Calculated properties

Q: What does r²SCAN give for ScHf2Ni9 (R-3m)?
A: The net spin moment is 0.06 μB per atom.

Task: estimate the r²SCAN result for tetragonal Hf5Fe4Ru (P4/mmm).
Answer: AFM–PM transition temperature TN 355 K, magnetic transition temperature (MFA) 447 K and θCW 130 K

Task: estimate the r2SCAN shifted to the HSE06 gap result for triclinic FeAl2Se3S (P1).
Answer: long-wavelength limit of the optical refractive index n∞ 2.17, optical dielectric constant 4.71, optical constant n at 589 nm 2.24, Δn (long-wavelength limit) 0.014, birefringence at a wavelength of 589 nm 0.013 and Vd 22

Task: estimate the r²SCAN result for Co5Si3 (P63/mcm).
Answer: logarithmic volume derivative of the magnetic moment 0.92 and bulk modulus under hydrostatic loading 198 GPa

Task: estimate the r²SCAN result for hexagonal LaMg2Cu9 (P63/mmc).
Answer: mean Bader effective charge QB of La 1.43 e, mean Bader effective charge QB of Mg 1.55 e and mean Bader effective charge QB of Cu -0.50 e

Task: estimate the r2SCAN+rVV10 result for C11H10Br2O3 (P21).
Answer: electron DOS effective mass 5.0 m0, effective density of states for electrons at T = 300 K 2.8e+20 per cm³, gap to the next-higher conduction band 0.43 eV, effective mass (holes) 3.9 m0, density-of-states mass md* for holes 4.2 m0 and effective DOS Nv (T = 300 K) 2.2e+20 per cm³

Q: What does r²SCAN give for triclinic CsHgPd2F8 (P-1)?
A: The net spin moment is 0.08 μB per atom.

Task: estimate the r²SCAN result for orthorhombic ZrNb2Sb (Cmcm).
Answer: N(EF) including spin-orbit coupling 0.60 per eV per atom